Calculated properties

We ran rev-vdW-DF2 on the elementary step HCN* → CH* + N* on the Al/Cu-terminated η2-CuAl(001) surface, with cell axes ordered b < c < a (remark: the barrier may be too low, as DFT didn't follow the whole path) and found that its length of the breaking C-N bond in the transition state is 2.37 angstrom, its abs(ν<sub>imag</sub>) at the TS, rigid slab is 134 cm⁻¹, its net QTAIM charge on the adsorbate in the transition state is -2.81 e and its ΔE<sub>ZPE</sub>‡ for the forward reaction is -0.07 eV.